Calculated properties

Calculations on CF2 on a hydroxylated MgO(111) slab, bridging OH density 13.1 nm⁻² (molecular adsorption, coverage 1.09 nm⁻²) with r2SCAN+rVV10 (remark: at best metastable, as a reacted form is lower in r2SCAN+rVV10) yield a net Bader charge on the adsorbate of -0.24 e and a vacuum level shift on adsorption of 1.97 eV.

Calculations on the etch step (*O)3Si(NH2) + HCl(g) → (*O)3SiCl + NH3(g) (HCl replacing NH2) on α-cristobalite SiO2(101) with 4.9 single silanols per nm² (1.63 nm² cell) with HSE06-D3(BJ)//r2SCAN+rVV10 with a ωB97M-V cluster correction (remark: r2SCAN+rVV10 missed its lab check on barriers; a higher saddle may lie on the way; the saddle covers only a later part of the step) yield an activation barrier (from the adsorbed state) of 0.66 eV.

With HSE, we obtain for Sr on Hf's site next to Sr on Hf's site in HfO2 [Pca21] (charge -1, spin 1/2, about C1 symmetry, nucleus: O with 1 O at 2.06 Å, 2 Hf at 2.09 to 2.10 Å and 1 Sr at 2.33 Å, with the most spin) (remark: the electron may be partly the host's own) an isotropic ¹⁷O hyperfine coupling a of -57.9 MHz, an axial ¹⁷O hyperfine coupling b (A∥ = a + 2b) of -98.2 MHz, a quadrupole coupling eQVzz/h of ¹⁷O of -10.1 MHz, a field-gradient asymmetry η of 0.35, a net spin on the atom (in its Voronoi cell) of 0.605 electrons and a net s spin on the atom (in its PAW sphere) of 0.011 electrons.

With RPBE//rev-vdW-DF2, we obtain for SiH2Cl adsorbed on Si-terminated Mo3Si(110) precovered with 3.7 N(CH3)2 per nm² (1.35 nm² cell) (remark: the same calculation in rev-vdW-DF2 missed its lab check on clean surfaces; the layer rearranges into a higher form than its reference, and a lower one may exist; the search may have missed a lower arrangement of the layer) a formation energy (against SiH4(g), HCl(g) and H2(g)) of -0.89 eV and a change in adsorption energy from the clean surface (positive if weaker) of 0.46 eV.

With optB88-vdW//rev-vdW-DF2, we obtain for an adsorbed H atom on the Al-terminated Al3Ta(110) surface precovered with 5.7 I atoms/nm² (A = 1.4 nm²) (remark: the same calculation in rev-vdW-DF2 missed its lab check on clean surfaces) a formation energy (against H2(g)) of -0.41 eV and a change in adsorption energy from the clean surface (positive if weaker) of -0.46 eV.

Calculations on the gas-phase oxidative addition CoCl2 + Si2H6 → Co(SiH3)2Cl2 with r2SCAN-D4//ωB97X-D3(BJ) (remark: the same calculation in ωB97M-V missed its lab check on transition metals' reaction enthalpies; a species has a lower, rearranged form; the bond is only partly broken in the product; a species is a high-lying doublet, not what would really form) yield a reaction enthalpy at 298 K of -11.2 kJ/mol.

With transition-state theory on PBEsol, we obtain for a single Ta adatom at a type-A step edge (square microfacet) of Pt(111) (remark: the same calculation in r2SCAN+rVV10 missed its lab check on barriers; the adatom is metastable, as it's lower once it enters or rearranges the surface) a rate per path of hopping on the terrace (25 °C) of 1.3e+10 s⁻¹, a rate per path of hopping on the terrace (100 °C) of 4e+10 s⁻¹ and a rate per path of hopping on the terrace (250 °C) of 1.4e+11 s⁻¹.

Calculations on an ordered monolayer of the carboxylic acid C7H6O2 (R-COOH → RCOO* + ½ H2, R = phenyl) on bare (111)-oriented iridium surface (5.24 × 10¹⁴ molecules/cm², 2 per cell) with rev-vdW-DF2 yield a mean number of bonds to the surface of 2 per molecule and a mean bond length from the molecule's O to the surface's Ir of 2.10 Å.